crystal	space group	system	method	remark	result
FeIr2Ga	Fm-3m	at 6 GPa	r2SCAN meta-GGA	doubtful	bulk modulus 281 GPa
YCu2GeP	I4mm, no. 107	-	HSE06 hybrid DFT	-	density of states within about 0.2 eV of the Fermi level 0.308 states/eV per atom
Au2CuSn4	R-3m, no. 166	-	r2SCAN+rVV10	-	volume 22.3 Å³/atom
SnFBr	C2/m, no. 12	-	DD-PBE0	-	calculated band gap 3.46 eV
HfMn2P2	I4/mmm, no. 139	-	HSE06 hybrid DFT	without LO-TO splitting	highest zone-center phonon frequency 477 cm-1
Sc4HfNi5	P4/mmm	-	r2SCAN meta-GGA	-	density of states within about 0.2 eV of the Fermi level 0.702 states/eV per atom
VPt4Se8Te2	P3m1, no. 156	-	PET-OMat-S (machine-learned potential)	doubtful: it includes the strain energy of another functional's geometry	formation energy -0.39 eV/atom
Mo3RuIrPt	Amm2, no. 38	-	PET-OMat-S (machine-learned potential)	-	lowest optical phonon at the zone centre (negative if imaginary) 77.61 cm⁻¹
Cs2MnCl5Br	I4mm	spins 120° spiral	HSE06 hybrid DFT	-	calculated band gap 2.07 eV
SiTe2	I4/mcm, no. 140	-	DFT-LDA	-	volume 25.2 Å³/atom
HfZrTi2Nb4Ge4	Amm2, no. 38	-	r2SCAN meta-GGA	-	volume 17.7 Å³/atom
Mn4PdNi	Amm2, no. 38	-	DFT (PBEsol)	-	volume 11.0 Å³/atom